Simulation summary

formula	space group	theory	ρ [g/cm3]	signed distance to the hull of all other phases (positive above) [meV per atom]	E_coh per atom [eV atom⁻¹]	DOS at EF [per eV per atom]
ZrIrP	P-62m	r²SCAN	11.25	72	6.59	0.79